Calculated properties

We ran LDA + Kubo-Greenwood on PBEsol geometries on randomly located nickel vacancy defects (V_Ni) in NiAl (Pm3̄m) (12% of Ni sites, equivalent to 6.1 per 100 total lattice sites, no thermal vibrations, isotropic average) (remark: not checked against measurements) and found that its residual electrical resistivity is 20.0 micro-ohm cm and its residual resistivity per unit defect concentration is 3.3 μΩ cm per % of sites.
When disorder due to antisite defects in Ru₂Al₃ (I4/mmm) (chemical long-range order 0.00 on a scale from 0 for random to 1 for ordered, stationary atoms, mean over directions) is calculated with r²SCAN + Kubo-Greenwood on PBEsol geometries (remark: not checked against measurements; run without spin, though such a defect may be magnetic; the lattice partly rebuilt itself on relaxing; a cell changed shape, which a film might not allow), the residual electrical resistivity is 224 micro-ohm cm.
We ran LDA + Kubo-Greenwood on PBEsol geometries on randomly located copper vacancy defects (V_Cu) in CuAl₂ (I4/mcm) (36% of Cu sites, equivalent to 11.9 per 100 total lattice sites, no thermal vibrations, isotropic average) (remark: not checked against measurements; a cell changed shape, which a film might not allow) and found that its residual electrical resistivity is 13.7 micro-ohm cm and its residual resistivity per unit defect concentration is 1.2 μΩ cm per % of sites.
When randomly distributed substitutional H on N sites in Mo₂N (I4₁/amd) (9% of N sites, equivalent to 3.1 per 100 total lattice sites, no thermal vibrations, isotropic average) is calculated with LDA + Kubo-Greenwood on PBEsol geometries (remark: not checked against measurements; may be somewhat high, as the method gives the perfect crystal a resistivity too; the perfect host distorts too; even the perfect host changes shape in PBEsol, so it may not keep this structure), the residual electrical resistivity is 46.0 micro-ohm cm and the residual resistivity per unit defect concentration is 15 μΩ cm per % of sites.
When randomly placed Si atoms on Ti sites in Ti (P63/mmc) (3.1 per 100 lattice sites, atoms at rest, averaged over directions) is calculated with PBEsol + Kubo-Greenwood (remark: not checked against measurements), the residual electrical resistivity is 67.3 micro-ohm cm and the residual resistivity per unit defect concentration is 22 μΩ cm per % of sites.
We ran r²SCAN + Kubo-Greenwood on PBEsol geometries on a random distribution of interstitial oxygen in NiSi₂ (Fm3̄m) (2.9 defects per 100 lattice sites, static lattice, directionally averaged) (remark: not checked against measurements) and found that its residual electrical resistivity is 68.9 micro-ohm cm and its residual resistivity per unit defect concentration is 24 μΩ cm per % of sites.
We ran r²SCAN + Kubo-Greenwood on PBEsol geometries on a random distribution of interstitial nitrogen in Rh (Fm3̄m) (12.0 defects per 100 lattice sites, static lattice, directionally averaged) (remark: not checked against measurements) and found that its residual electrical resistivity is 25.8 micro-ohm cm and its residual resistivity per unit defect concentration is 2.1 μΩ cm per % of sites.
We ran PBEsol + Kubo-Greenwood on randomly placed Mo vacancies in Mo3Al (Pm-3n) (3.1 per 100 lattice sites, or 4% of the Mo sites, atoms at rest, averaged over directions) (remark: not checked against measurements) and found that its residual electrical resistivity is 134 micro-ohm cm and its residual resistivity per unit defect concentration is 43 μΩ cm per % of sites.